Computed values

TiTaGe2Si2 (space group F222) (-1.5% uniaxial strain along [100]) was studied in LDA, where its average DOS within approximately ±0.2 eV of the Fermi level equals 0.289 states/eV per atom.

N₂WZr (space group R3̄m, no. 166) was studied in PBE, where its average DOS within approximately ±0.2 eV of the Fermi level equals 0.469 states/eV per atom and its avg. Fermi velocity vF equals 6.097 10⁵ m/s.

Ge₂HfNi₂Pd (space group P4mm, no. 99) (+2.4% shear, axes [100] and [001]) was studied in PBE, where its average DOS within approximately ±0.2 eV of the Fermi level equals 0.988 states/eV per atom.

NiAs-type BiNi was studied in r2SCAN, where its average DOS within approximately ±0.2 eV of the Fermi level equals 0.608 states/eV per atom and its avg. Fermi velocity vF equals 6.219 10⁵ m/s.

Hg₄Ni (space group Im3̄m, no. 229) (1.5 GPa) was studied in PBEsol, where its average DOS within approximately ±0.2 eV of the Fermi level equals 0.259 states/eV per atom.

O₆ReW (space group P4/mmm, no. 123) (+3% (110) biaxial strain) was studied in PBEsol, where its average DOS within approximately ±0.2 eV of the Fermi level equals 0.183 states/eV per atom.

AlAs₂BiIn₂ (space group P3m1, no. 156) (3 GPa) was studied in LDA, where its average DOS within approximately ±0.2 eV of the Fermi level equals 0.111 states/eV per atom.

Within optB88-vdW, WMoN2 (space group P-6m2) is found to have an average DOS within approximately ±0.2 eV of the Fermi level of 0.428 states/eV per atom.

Ba2TiMnO6 (space group P4/mmm) (on the lattice of Sr2TiMnO6) was studied in PBEsol (remark: doubtful), where its average DOS within approximately ±0.2 eV of the Fermi level equals 0.116 states/eV per atom and its spin polarization P close to the Fermi level equals 98.07 %.

Within PBEsol, Co₆Cu (space group R3̄m, no. 166) ((0001) plane strained biaxially by +2%, remaining dimensions unchanged) is found to have an average DOS within approximately ±0.2 eV of the Fermi level of 0.991 states/eV per atom, a spin polarization P close to the Fermi level of -67.95 %, a maximum local spin moment of 1.694 μB, a strain energy Es of 14.23 meV atom⁻¹ and a half-trace of the in-plane stress tensor (compression negative) of 10.01 GPa.

Within PBE, antifluorite Mg2Sn (space group Fm-3m) (remark: doubtful) is found to have an average DOS within approximately ±0.2 eV of the Fermi level of 0.099 states/eV per atom.

Within r2SCAN, AgLaPb₅ (space group P4/mmm, no. 123) (-0.75% (001) biaxial strain) is found to have an average DOS within approximately ±0.2 eV of the Fermi level of 0.429 states/eV per atom.

Within revTPSS, Pd₃Pt₂RuSi₃ (space group Pm, no. 6) (ε = -2.25% along [100], all other strain components zero) is found to have an average DOS within approximately ±0.2 eV of the Fermi level of 0.397 states/eV per atom.

Within PBE, InSi (space group I4̄m2, no. 119) is found to have an average DOS within approximately ±0.2 eV of the Fermi level of 0.472 states/eV per atom and an avg. Fermi velocity vF of 10.34 10⁵ m/s.

Within WC, HMo (space group P4₂/mmc, no. 131) is found to have an average DOS within approximately ±0.2 eV of the Fermi level of 0.563 states/eV per atom and an avg. Fermi velocity vF of 4.879 10⁵ m/s.

Cl₃HgK (space group Pm3̄m, no. 221) was studied in WC, where its average DOS within approximately ±0.2 eV of the Fermi level equals 0.093 states/eV per atom.

Within vdW-DF-C09, Co₇Fe (space group P4/mmm, no. 123) (-0.5% [100] uniaxial strain) is found to have an average DOS within approximately ±0.2 eV of the Fermi level of 1.156 states/eV per atom, a spin polarization P close to the Fermi level of -58.16 % and a maximum local spin moment of 2.558 μB.

Within r2SCAN, MnNi₅PdPt (space group Pmmm, no. 47) is found to have an average DOS within approximately ±0.2 eV of the Fermi level of 0.885 states/eV per atom, a spin polarization P close to the Fermi level of -63.35 % and a maximum local spin moment of 3.757 μB.

Al₂Bi₃Ga (space group P3m1, no. 156) was studied in r2SCAN+D3(BJ) (remark: doubtful), where its average DOS within approximately ±0.2 eV of the Fermi level equals 0.014 states/eV per atom.

B₃N₄Sb (space group Pmm2, no. 25) (at the lattice parameters of AlB₃N₄) was studied in LDA, where its average DOS within approximately ±0.2 eV of the Fermi level equals 0.342 states/eV per atom.

Within rev-vdW-DF2, Eu₂Se₃Zn (space group I4/mmm, no. 139) (remark: doubtful) is found to have an average DOS within approximately ±0.2 eV of the Fermi level of 1.143 states/eV per atom and a spin polarization P close to the Fermi level of 90.30 %.

lonsdaleite-type Sn was studied in LDA, where its average DOS within approximately ±0.2 eV of the Fermi level equals 0.054 states/eV per atom.

GeSnY (space group Cmcm, no. 63) (at the lattice parameters of YAlGe) was studied in LDA, where its average DOS within approximately ±0.2 eV of the Fermi level equals 0.384 states/eV per atom.

Within PBEsol, LaNiLi (space group P-62m) (-2.4% uniaxial strain along [0001]) is found to have an average DOS within approximately ±0.2 eV of the Fermi level of 0.632 states/eV per atom.

Within r2SCAN, CdSnSb2 (space group P3m1) (+3% uniaxial strain along [0001]) is found to have an average DOS within approximately ±0.2 eV of the Fermi level of 0.245 states/eV per atom, a strain energy Es of 5.791 meV atom⁻¹ and a σ (uniaxial, tension positive) of 1.806 GPa.

Within PBE+D3(BJ), ordered Sn₀.₄Si₀.₆ (space group Imm2, no. 44) (+0.75% shear, axes [100] and [001]) is found to have an average DOS within approximately ±0.2 eV of the Fermi level of 0.063 states/eV per atom.

Within PBE, V3Fe3Sn2 (space group P-6m2) (+4.5% uniaxial strain along [0001], other dimensions held) is found to have an average DOS within approximately ±0.2 eV of the Fermi level of 0.819 states/eV per atom, a spin polarization P close to the Fermi level of 10.50 %, a maximum local spin moment of 2.203 μB, a strain energy Es of 18.12 meV atom⁻¹ and a σ (uniaxial, tension positive) of 8.794 GPa.

Within PBE, AlSiZn₂ (space group Fm3̄m, no. 225) (12 GPa) (remark: doubtful) is found to have an average DOS within approximately ±0.2 eV of the Fermi level of 0.411 states/eV per atom and an avg. Fermi velocity vF of 10.60 10⁵ m/s.

ordered Al₀.₂₅Ga₀.₇₅Bi (space group P4̄3m, no. 215) (at the lattice parameters of AlGa₃Sb₄) was studied in PBE (remark: doubtful), where its average DOS within approximately ±0.2 eV of the Fermi level equals 0.036 states/eV per atom.

PtSnTe₄ (space group P2/m, no. 10) (-2% [010] uniaxial strain) was studied in PBE+D3(BJ), where its average DOS within approximately ±0.2 eV of the Fermi level equals 0.374 states/eV per atom, its strain energy Es equals 2.725 meV atom⁻¹ and its σ (uniaxial, tension positive) equals -1.522 GPa.

Within LDA, NbS₄Sb (space group P6̄m2, no. 187) is found to have an average DOS within approximately ±0.2 eV of the Fermi level of 0.720 states/eV per atom.

C₂TaZr (space group R3̄m, no. 166) was studied in PBE, where its average DOS within approximately ±0.2 eV of the Fermi level equals 0.282 states/eV per atom and its avg. Fermi velocity vF equals 7.301 10⁵ m/s.